DFT results

rVV10 run on MoSnS2Se2 [Pm] finished: bulk modulus = 35 GPa
DFT (PBEsol) run on Sc2OSeF2 [R-3m] finished: bulk modulus = 130 GPa
hybrid DFT (HSE06) run on ZrMoZn6 [P4/mmm] finished: bulk modulus = 102 GPa
DFT (PBEsol) run on Zr3MoPt2 intermetallic [P4/mmm] finished: bulk modulus = 178 GPa
PET-OMAD-S (machine-learned potential) run on AlPSSe3 [P1] finished: bulk modulus = 24 GPa
DFT (PBEsol) run on SrRh2GeP [I4mm] finished: bulk modulus = 89 GPa
MACE-MPA-0+D3(BJ) (machine-learned potential) run on calcium zinc tungsten oxide (CaZn2WO6) [R3] finished: bulk modulus = 135 GPa
PET-OMAD-S (machine-learned potential) run on pyrite-type MgO2 finished: bulk modulus = 131 GPa
PET-OMat-S (machine-learned potential) run on Ti6NbMo2Ni3 [Cmmm] finished: bulk modulus = 150 GPa
hybrid DFT (HSE06) run on Hf4PdHg [P4/mmm] finished: bulk modulus = 129 GPa
DFT (PBEsol) run on CdHe2HfF6 [Fm-3m] finished: bulk modulus = 75 GPa
PET-MAD-S 1.6+D3(BJ) (machine-learned potential) run on NaAlP2SeS5 [P1] finished: bulk modulus = 29 GPa
PET-OMat-S (machine-learned potential) run on lanthanum silver mercury silicide (LaAg2HgSi) [I4mm] finished: bulk modulus = 70 GPa
HISS run on KRbLaYS4 [P2/m] finished: bulk modulus = 44 GPa
DFT (r2SCAN) run on RhIn2 [I4/mcm] (remark: doubtful) finished: bulk modulus = 108 GPa
PET-MAD-S 1.6+D3(BJ) (machine-learned potential) run on lithium lanthanum bismuth selenide (Li2LaBiSe4) [P2/m] finished: bulk modulus = 42 GPa
DFT (r2SCAN) run on hafnium sulfide (HfS2) [Fd-3m] finished: bulk modulus = 49 GPa [measured: HfS2 (P-3m1): bulk modulus 31.9 GPa]
DFT (PBEsol) run on hafnium tin lead arsenide (Hf4SnPbAs6) [I-42m] finished: bulk modulus = 111 GPa
SevenNet-0+D3(BJ) (machine-learned potential) run on Cd4Hg2Se2TeS3 [C2] finished: bulk modulus = 50 GPa
rVV10 run on VW3Se7Te [P3m1] finished: bulk modulus = 48 GPa
PET-OMat-S (machine-learned potential) run on titanium platinum nickel germanide (Ti2PtNiGe2) [P-4m2] finished: bulk modulus = 142 GPa
PET-OMAD-S (machine-learned potential) run on SrMgZn2Ge2 [P-3m1] finished: bulk modulus = 55 GPa
PET-OMAD-S (machine-learned potential) run on Ta3In intermetallic [P4/mmm] finished: bulk modulus = 160 GPa
DFT (PBEsol) run on cobalt nickel zinc nitride (Co2NiZnN) [P4/mmm] finished: bulk modulus = 225 GPa